At the PBE level, SrCuP in P63/mmc shows an electronic DOS in a window of about ±0.2 eV centered on the Fermi energy of 0.080 states/eV per atom.